According to DD-r2SCAN, a Sb_Si-Pt_Si pair in silicon (Si) (μ_tot(q = +1) = 0 μB, μ_tot(q = 0) = 1 μB) (remark: such values missed their lab check) has a reorganization energy in charge state +1, from the optimized geometry of charge state 0 of 0.13 eV, a Huang–Rhys S of the final charge state +1 after a vertical transition at the geometry of charge state 0 of 7.8, an effective phonon energy ħΩ in charge state +1, along the +1/0 configuration coordinate of 17 meV, a reorganization energy in charge state 0, from the optimized geometry of charge state +1 of 0.13 eV, a Huang–Rhys S of the final charge state 0 after a vertical transition at the geometry of charge state +1 of 7.7 and an effective phonon energy ħΩ in charge state 0, along the +1/0 configuration coordinate of 17 meV.

At the HISS level, F on O's site in alpha-Al2O3 (space group R-3c) (net spin 0 μB at charge +1 and 1 μB at charge 0) (remark: one charge is never the lowest (negative U); such values missed their lab check) shows a reorganization energy in charge state +1, from the optimized geometry of charge state 0 of 2.86 eV, a Huang–Rhys S of the final charge state +1 after a vertical transition at the geometry of charge state 0 of 47, an effective phonon energy ħΩ in charge state +1, along the +1/0 configuration coordinate of 56 meV, an effective phonon energy ħΩ in charge state 0, along the +1/0 configuration coordinate of 53 meV and a luminescence band width at 0 K for capture of a hole by the defect with charge 0 of 0.94 eV.

At the DD-r2SCAN level, W on Hf's site next to interstitial H in monoclinic HfO2 (space group P21/c) (net spin 0 μB at charge +3 and 1 μB at charge +2) (remark: the pair isn't bound at some charges; such values missed their lab check) shows a reorganization energy in charge state +3, from the optimized geometry of charge state +2 of 0.94 eV, a Huang–Rhys S of the final charge state +3 after a vertical transition at the geometry of charge state +2 of 17, an effective phonon energy ħΩ in charge state +3, along the +3/+2 configuration coordinate of 48 meV, a reorganization energy in charge state +2, from the optimized geometry of charge state +3 of 0.98 eV, a Huang–Rhys S of the final charge state +2 after a vertical transition at the geometry of charge state +3 of 18 and an effective phonon energy ħΩ in charge state +2, along the +3/+2 configuration coordinate of 47 meV.

According to HSE06, a P_Ge-C_Ge pair in germanium (Ge) (μ_tot(q = +1) = 0 μB, μ_tot(q = 0) = 1 μB) (remark: a lower electronic state was found; the pair isn't bound at some charges; from an extrapolated curve; such values missed their lab check) has a reorganization energy in charge state 0, from the optimized geometry of charge state +1 of 0.57 eV.

At the DD-r2SCAN level, a S_N center in aluminum nitride (AlN) (μ_tot(q = +1) = 0 μB, μ_tot(q = 0) = 1 μB) (remark: from an extrapolated curve; such values missed their lab check) shows a reorganization energy in charge state 0, from the optimized geometry of charge state +1 of 1.28 eV and a Huang–Rhys S of the final charge state 0 after a vertical transition at the geometry of charge state +1 of 21.

At the r2SCAN level, S on C's site next to interstitial H in 4H-SiC (space group P63mc) (on the quasi-cubic site of C, net spin 0 μB at charge +3 and 1 μB at charge +2) (remark: a lower electronic state was found; it has rearranged away from the named sites; one charge is never the lowest (negative U); the pair isn't bound at some charges; such values missed their lab check) shows a reorganization energy in charge state +3, from the optimized geometry of charge state +2 of 2.19 eV.

According to HISS, a H_i-W_Hf pair in HZO (HfZrO4) (space group Pc) (spin-polarized, total moment 1 μB at charge state +2 and 2 μB at charge state +1, not the lowest-energy structure but a metastable one at charge state +1) (remark: the pair isn't bound at some charges; such values missed their lab check) has a reorganization energy in charge state +2, from the optimized geometry of charge state +1 of 1.02 eV, a Huang–Rhys S of the final charge state +2 after a vertical transition at the geometry of charge state +1 of 18, an effective phonon energy ħΩ in charge state +2, along the +2/+1 configuration coordinate of 51 meV, a reorganization energy in charge state +1, from the optimized geometry of charge state +2 of 1.03 eV, a Huang–Rhys S of the final charge state +1 after a vertical transition at the geometry of charge state +2 of 19 and an effective phonon energy ħΩ in charge state +1, along the +2/+1 configuration coordinate of 49 meV.

At the r2SCAN level, N on O's site next to interstitial Li in α-quartz SiO2 (space group P3221) (net spin 1 μB at charge -1 and 0 μB at charge -2, in a metastable form at charge -2) (remark: one charge is never the lowest (negative U); the pair isn't bound at some charges; such values missed their lab check) shows a reorganization energy in charge state -1, from the optimized geometry of charge state -2 of 2.22 eV.

According to HISS, a Ru_In center in indium phosphide (InP) (μ_tot(q = 0) = 1 μB, μ_tot(q = -1) = 2 μB) (remark: such values missed their lab check) has a reorganization energy in charge state 0, from the optimized geometry of charge state -1 of 0.23 eV, a Huang–Rhys S of the final charge state 0 after a vertical transition at the geometry of charge state -1 of 14, an effective phonon energy ħΩ in charge state 0, along the 0/-1 configuration coordinate of 16 meV, a reorganization energy in charge state -1, from the optimized geometry of charge state 0 of 0.23 eV, a Huang–Rhys S of the final charge state -1 after a vertical transition at the geometry of charge state 0 of 13 and an effective phonon energy ħΩ in charge state -1, along the 0/-1 configuration coordinate of 16 meV.

At the HISS level, S on As's site next to a vacancy of As in zinc-blende GaAs (space group F-43m) (net spin 0 μB at charge 0 and 1 μB at charge -1) (remark: the same atoms are lower as another defect; it has rearranged away from the named sites; such values missed their lab check) shows a reorganization energy in charge state 0, from the optimized geometry of charge state -1 of 0.61 eV and a reorganization energy in charge state -1, from the optimized geometry of charge state 0 of 0.93 eV.

According to HISS, Al on Ga's site next to interstitial F in InGaZnO4 (space group P2/m) (with its cations ordered, net spin 3 μB at charge +2 and 2 μB at charge +1) (remark: the same atoms are lower as another defect; from an extrapolated curve; such values missed their lab check) has a reorganization energy in charge state +2, from the optimized geometry of charge state +1 of 1.29 eV and a Huang–Rhys S of the final charge state +2 after a vertical transition at the geometry of charge state +1 of 45.

According to DD-r2SCAN, Ni on Zr's site in monoclinic ZrO2 (space group P21/c) (net spin 2 μB at charge 0 and 1 μB at charge -1) (remark: the same atoms are lower as another defect; from an extrapolated curve; such values missed their lab check) has a reorganization energy in charge state 0, from the optimized geometry of charge state -1 of 1.37 eV and a Huang–Rhys S of the final charge state 0 after a vertical transition at the geometry of charge state -1 of 35.

According to r2SCAN, a N_i-As_N pair in gallium nitride (GaN) (μ_tot(q = 0) = 1 μB, μ_tot(q = -1) = 0 μB) (remark: the pair isn't bound at some charges; such values missed their lab check) has a reorganization energy in charge state 0, from the optimized geometry of charge state -1 of 0.56 eV, a Huang–Rhys S of the final charge state 0 after a vertical transition at the geometry of charge state -1 of 19, an effective phonon energy ħΩ in charge state 0, along the 0/-1 configuration coordinate of 24 meV, a reorganization energy in charge state -1, from the optimized geometry of charge state 0 of 0.49 eV, a Huang–Rhys S of the final charge state -1 after a vertical transition at the geometry of charge state 0 of 16 and an effective phonon energy ħΩ in charge state -1, along the 0/-1 configuration coordinate of 23 meV.

According to HSE06, a Ru_Zn center in zinc oxide (ZnO) (spin-polarized, total moment 0 μB at charge state +2 and 1 μB at charge state +1, not the lowest-energy structure but a metastable one at charge state +1) (remark: a lower electronic state was found; such values missed their lab check) has a reorganization energy in charge state +2, from the optimized geometry of charge state +1 of 1.12 eV, a Huang–Rhys S of the final charge state +2 after a vertical transition at the geometry of charge state +1 of 30, an effective phonon energy ħΩ in charge state +2, along the +2/+1 configuration coordinate of 33 meV, an effective phonon energy ħΩ in charge state +1, along the +2/+1 configuration coordinate of 32 meV and a luminescence band width at 0 K for capture of a hole by the defect with charge +1 of 0.47 eV.